Computed values

amorphous gallium zinc oxide with an atomic Ga:Zn ratio of 1:5, Zn atom (bonded to 4 O; 3.55 Å from the defect) at an O vacancy (charge 0; the missing O was bonded to 1 Ga and 3 Zn; nearest metals Zn at 1.3 Å, Zn at 1.6 Å, Zn at 1.8 Å, Ga at 2.3 Å and Zn at 3.3 Å) / r2SCAN meta-GGA (remark: not checked against measurements; a learned potential made the glass; with the core hole its sign may differ) / initial-state Zn 1s binding-energy shift (relative to its element's mean in the defect-free film): -0.21 eV / initial-state Zn 1s binding-energy shift (relative to the same atom without the defect): -0.21 eV
gas-phase conversion of SiBr$_{4}$ to SiBr$_{3}$I via protonolysis by HI with release of HBr / ωB97X-D3(BJ) / activation entropy at 298 K and 1 bar (from separated reactants, singlet path): -131.5 J/(mol K) / zero-point contribution to the activation enthalpy (from separated reactants, singlet path): -1.5 kJ/mol
graphene-adsorbed AlCl3 (free-standing sheet, no substrate), not dissociated, surface concentration 0.77E14 cm-2 / RPBE-D3//r²SCAN+rVV10 (remark: not checked against measurements; counts from the monomer, though the vapour can be largely dimers) / adsorption energy (negative if bound): -0.48 eV
amorphous In-Ga-Zn oxide (In:Ga:Zn = 2:1:2), Ga atom (bonded to 4 O; 2.58 Å from the defect) at an O vacancy (charge +2; the missing O was bonded to 1 In and 2 Ga; nearest metals Ga at 2.6 Å, In at 2.7 Å, Ga at 2.8 Å, Zn at 3.3 Å and Ga at 3.3 Å) / r2SCAN meta-GGA (remark: not checked against measurements; a learned potential made the glass; without the cell's charged background, about 0.2 eV higher per unit of positive charge; with the core hole its sign may differ) / initial-state Ga 1s binding-energy shift (relative to its element's mean in the defect-free film): 0.38 eV / initial-state Ga 1s binding-energy shift (relative to the same atom without the defect): 0.41 eV
diamond cubic silicon, defect pair of an interstitial H atom and an In substitutional, charge 0, atom: Si with 3 Si at 2.33 Å and 1 In at 2.51 Å, 2.5 Å from the defect / PBEsol ΔSCF on r²SCAN geometries (remark: such values missed their lab check; one k-point can split like atoms by about 0.3 eV; the frozen core may make Si's shifts 10 to 20% too large) / core-level Si 2p binding-energy shift (relative to the perfect crystal): -0.40 eV
the aqueous reaction Si(OH)2(NH2)2 + H2O → NH3 + Si(OH)3(NH2), undissociated molecules at 1 mol/L in pure water, no explicit solvent / PBE0-D3(BJ)/SMD//B3LYP-D4 (remark: checked against only a few measurements) / Gibbs energy of reaction at 25 °C: -45.5 kJ/mol
wurtzite zinc oxide, N-on-O substitution, charge -1, C3v symmetry, local vibrational mode: the 2nd highest of 3, mainly a stretch of Zn-N / RPBE at r²SCAN's lattice (remark: its lab check passed, but had no case like this) / harmonic wavenumber: 622 cm-1
bare TiN(100) versus amorphous SiO2 with 4.1 OH per nm², initial uptake of MoCl5 after the inhibitor butanal (100 Pa; a full layer wherever it stays), precursor at 10 Pa / transition-state theory on rev-vdW-DF2//r²SCAN+rVV10 (no better than guessing on published processes) (remark: this method missed its lab check on sticking probabilities; first steps on ideal surfaces, not a film's selectivity; one patch of a glass that a learned potential made; the limits are for a further step that takes 1 s or no time; the slab has a lower form; this approach missed its lab check on selectivity; uptake on SiO2 may be too low; uptake on TiN(100) is rough) / lower limit of log10 of the uptake rate on TiN(100) over that on SiO2 (250 °C): -10.1 / lower limit of log10 of the uptake rate on TiN(100) over that on SiO2 (400 °C): -7.9 / lower limit of log10 of the uptake rate on TiN(100) over that on SiO2 (550 °C): -6.5 / upper limit of log10 of the uptake rate on TiN(100) over that on SiO2 (250 °C): -1.7 / upper limit of log10 of the uptake rate on TiN(100) over that on SiO2 (400 °C): -1.7 / upper limit of log10 of the uptake rate on TiN(100) over that on SiO2 (550 °C): -1.7
amorphous Ga2O3, O atom (bonded to 3 Ga; 3.53 Å from the defect) at an O vacancy (charge 0; the missing O was bonded to 3 Ga; nearest metals Ga at 1.5 Å, Ga at 1.6 Å, Ga at 2.5 Å, Ga at 3.3 Å and Ga at 3.3 Å) / HSE06 on r²SCAN geometries (remark: such values missed their lab check; a learned potential made the glass) / quadrupole coupling C_Q of ¹⁷O: -5.38 MHz
reaction N(CH3)2* → CH3NCH2* + H* on Si-terminated ZrSi2(021) (axes c < a < b) / RPBE//rev-vdW-DF2 / activation barrier from the adsorbed reactant: 1.42 eV
low quartz (silica), defect pair of an interstitial F atom and a C-on-O substitution, charge +1 / r2SCAN meta-GGA / Bader charge of Si (one atom 3.3 Å from the defect's centre): 3.23 e / Bader charge of O (one atom 3.4 Å from the defect's centre): -1.61 e / Bader charge of Si (one atom 3.6 Å from the defect's centre): 3.23 e
a free-standing (100) film of 10 cation layers cut from α-PbO2-type (Pbcn) TiO2, indexed on a 4.5 × 5.5 × 4.9 Å cell, bare / one-shot HSE06 on r²SCAN+rVV10 orbitals and geometries (remark: not checked against measurements; these methods wrongly put other TiO2 phases below rutile) / energy relative to the bulk rutile (P42/mnm) phase: 205.8 meV per cation / energy of the crystal that it was cut from relative to the bulk rutile (P42/mnm) phase: -8.7 meV per cation
HfO$_{2}$ in the tetragonal P42/nmc structure with Ta replacing 3.12% of the cations and N replacing 1.56% of the anions, stress-free, one quasi-random Hf31TaO63N cell / DFT-LDA (remark: not checked against measurements; the tetragonal cell is distorted, and is tetragonal only on average) / shortest edge of the pseudocubic cell: 5.009 Å / middle edge of the pseudocubic cell: 5.045 Å / longest edge of the pseudocubic cell: 5.111 Å
gas-phase dissociative ionization e⁻ + EtCp → C5H4 (SMILES [C]1C=CC=C1) + C2H5⁺ + 2 e⁻, parent molecule: ethylcyclopentadienyl radical / CCSD(T)//ωB97X-D3(BJ) (remark: not checked against measurements) / thermochemical threshold energy at 0 K: 12.51 eV
CH3CCHCCH3 adsorbed on Al-terminated θ-CuAl2(001) precovered with 10.9 O per nm², 1.46 nm² cell / r²SCAN+rVV10//rev-vdW-DF2 (remark: the same calculation in rev-vdW-DF2 missed its lab check on clean surfaces; the surface itself rearranges; the layer has a lower arrangement that the search missed; may include a further rebuilding of the surface) / formation energy (against CH4(g) and H2(g)): 5.42 eV / change in adsorption energy from the clean surface (positive if weaker): 0.52 eV
substitutional fluorine impurity (F_O) in amorphous In$_{2}$O$_{3}$, at an O site originally bonded to In at 2.17 Å, In at 2.18 Å, In at 2.29 Å, In at 2.37 Å / HISS (remark: a learned potential made the glass; not checked against measurements; one site in one model) / reaction energy of filling the O vacancy (negative if favourable) (from ½F2, charge +2 when empty and +1 when filled, Fermi level at the conduction band minimum): -4.30 eV
amorphous InGaZnO$_{4}$, O atom (bonded to 2 In and 1 Ga; 1.41 Å from the defect) at an O vacancy holding two H (charge +2; as one H on metal and a hydroxyl; the missing O was bonded to 3 In; nearest metals In at 2.0 Å, In at 2.1 Å, In at 2.3 Å, Zn at 3.1 Å and In at 3.2 Å) / HSE06 on r²SCAN geometries (remark: such values missed their lab check; a learned potential made the glass) / quadrupole coupling C_Q of ¹⁷O: 3.18 MHz
organosilicate glass (SiCOH) with two methyl groups to three Si (modelled as Si27C18O45H54), one Xe atom, at one cell's bottleneck, centred 1.8 Å from the nearest atom of the undisturbed glass, closest contact Xe to H 2.89 Å, at the transition state / r²SCAN+rVV10 (remark: the glass is a bond-switching model; the top is approximate, as no saddle converged) / Bader charge of Xe: 0.03 e / largest displacement of an atom of the glass: 1.94 Å / strain energy of the glass: 0.45 eV
non-crystalline In–Ga–Zn oxide with [In]:[Ga]:[Zn] = 1:1:4, In atom (bonded to 5 O at 2.04 to 2.26 Å), defect-free, quenched sample 2 / r²SCAN with semicore states (remark: such values missed their lab check, which had only other elements; a learned potential made the glass) / quadrupole coupling C_Q of ¹¹⁵In: -284 MHz
reaction SiOCH(CH3)2* → CH3CH(CH3)O* + Si* on Si-terminated C54-TiSi2(111) / harmonic transition-state theory on rev-vdW-DF2 (remark: this method missed its lab check on barriers; the surface itself rearranges) / log10 of the backward rate constant in s⁻¹ (300 °C, per site at unit coverages): 4.9
H interstitial near the SiO$_{2}$/4H-SiC(1-100) interface, 5.6 Å into the amorphous SiO2 from interface 2, bonded to 1 O at charge +1, bonded to 1 Si at charge -1 / r2SCAN meta-GGA (remark: one site in one model; the same calculation in HSE06 missed its lab check) / transition level above valence band of 4H-SiC (+1/-1): 1.70 eV
β-Si$_{3}$N$_{4}$(0001) with NH$_{2}$ and NH coverages of 6.0 and 6.0 nm⁻², band of the scissor of NH2 bonded to two Si (one mode per cell) at the reacting site after the step N-MoF5* + NH3 → N-MoF4(NH2)* + HF (earlier: MoF6 binds at N-H and loses F as HF; one surface proton had also moved), 1.5 nm² cell / GGA-PBEsol (remark: such values missed their lab check in r2SCAN+rVV10; the product may have lower forms) / harmonic wavenumber: 1516 cm-1
pseudomorphic rhodium on silver (111) / GGA-PBEsol (remark: the same calculation in r2SCAN+rVV10 missed its lab check on wetting) / energy per atom to add monolayer 1 from the unstrained bulk metal (negative if it wets): 1.10 eV / energy per atom to add monolayer 2 from the unstrained bulk metal: 0.13 eV / energy per atom to add monolayer 3 from the unstrained bulk metal: 0.19 eV / change in surface energy from the first monolayer, against the bulk metal: 2.49 J/m² / binding energy per atom of the first monolayer against free atoms (positive if bound): 5.57 eV / energy per atom to bury the first monolayer under the substrate's top layer: -0.44 eV
substrate-free HfO$_{2}$ film with a thickness of 6 cation layers, cut parallel to the (010) plane of the polar Pca21 crystal, polar axis c, with 1 × (3 O replaced by 2 N) on each face per 26 Å² cell / r²SCAN+rVV10 (remark: not checked against measurements) / mean bond length of N bound to 4 cations (at the surface): 2.16 Å / mean Bader charge of N bound to 4 cations (at the surface): -1.72 e / mean bond length of O bound to 2 cations (at the surface): 2.02 Å / mean Bader charge of O bound to 2 cations (at the surface): -1.30 e